Calculated properties

formula, system, method, remark, result
O vacancy with 2 N in place of 2 O beside it near the interface of amorphous SiO2 on amorphous InGaZnO4, 0.8 Å into the a-InGaZnO4 from interface 1, r²SCAN, one site in one model; a metastable level in HSE06; includes a wider rearrangement of the stack; the same calculation in HSE06 missed its lab check, "E_t − E_v (+1/0), a-InGaZnO4 0.54 eV"
an O vacancy with added N near the interface of amorphous Al2O3 on amorphous InGaZnO4, 2.0 Å into the amorphous Al2O3 from interface 1, r²SCAN, one site in one model; a metastable level in HSE06; the glass itself may hold the carrier; includes a wider rearrangement of the stack; the same calculation in HSE06 missed its lab check, "E_t − E_v (+2/+1), a-InGaZnO4 1.26 eV; E_t − E_v (+1/0), a-InGaZnO4 0.78 eV; E_t − E_v (0/-1), a-InGaZnO4 0.55 eV"
V_O + F near the interface of a-HfO2 on a-InGaZnO4, 1.0 Å into the a-InGaZnO4 from interface 1, TASK, one site in one model; one charge is only metastable; the glass itself may hold the carrier; includes a wider rearrangement of the stack; the same calculation in HSE06 missed its lab check, "E_t − E_v (+1/-1), a-InGaZnO4 3.01 eV"